First-principles data

monoclinic NO$_{2}$Cl (P2$_{1}$, no. 4)
functional: DFT (r2SCAN)
field gradient Vzz at Cl: 45.27 10²¹ V/m²
asymmetry η of the gradient at Cl: 0.14
quadrupole resonance frequency of ³⁵Cl: 44.86 MHz
quadrupole coupling of ³⁵Cl: 89.44 MHz